DFT results

When trigonal La2Zn6In (No. 164) is calculated with r²SCAN, the atomic volume is 20.4 Å3/atom.